Within B2GP-PLYP-D3(BJ)//ωB97X-D3(BJ), the gas-phase dissociative electron attachment e⁻ + AlH(vinyl) → AlH⁻ + C2H3 (remark: not checked against measurements) is found to have a thermochemical threshold at 0 K of 2.27 eV.